Calculated properties

Ga2MgGeN4 [Pm]
functional: DFT-r2SCAN
average distance from the Ga site to its 4 nearest neighbors: 1.960 angstrom

GaAuSe2 [C2]
functional: DFT-PBEsol
average distance from the Ga site to its 4 nearest neighbors: 2.456 angstrom

GaCdAgSe3 [Cm]
functional: DFT-r2SCAN
average distance from the Ga site to its 4 nearest neighbors: 2.444 angstrom

Ga2Ca2SrAs4 [C2/m]
functional: DFT-r2SCAN
average distance from the Ga site to its 4 nearest neighbors: 2.534 angstrom